Simulation summary

compound	symmetry	case	theory	remark	result	measured
Nd2ZnO4	P42/ncm	-	DFT-HSE06	4f levels left out	calculated band gap 3.0 eV	-
Sn2Ca3O7	Cmc21	-	r2SCAN+rVV10	-	bulk modulus B 151 GPa	-
ZnAlSbTe	Cc	-	r2SCAN+rVV10	-	calculated lowest direct bandgap 1.81 eV	-
CoB (cobalt monoboride)	Pnma	-	DFT-r2SCAN	-	ρ 7.67 g/cm^3; energy above the convex hull of competing phases -128 meV per atom; cohesive energy Ec 5.75 eV atom⁻¹; electronic density of states at the Fermi level N(EF) 0.11 per eV per atom	density = 7.25 g/cm³ (291 K)
V2Bi24O41	P222	-	DFT-r2SCAN	-	enthalpy of formation -1.4 eV atom⁻¹	-
Cd2Ag2P3S9	C2	-	DFT-HSE06	-	net magnetization 0.0 μ_B/atom	-
Ta2TcB2	Pnnm	(221) surface	RPBE	-	adsorption energy of intact N2 (RPBE) -1.18 eV	-
BiAsO3	P21/c	-	DFT-HSE06	-	calculated band gap 3.7 eV	-
MgY2B4O10	P21/c	-	DFT-HSE06	-	calculated band gap 7.0 eV	-
Zr8Ge8Sb2AsTe5	Pmm2	-	DFT-r2SCAN	-	net magnetization 0.0 μ_B/atom	-
Nb9Rb4O16	Cm	-	DFT-r2SCAN	-	G-modulus 62 GPa; Young's modulus E 157 GPa	-
AlZn2CdNaSe5	P212121	-	DFT-r2SCAN	-	bulk modulus B 45 GPa	-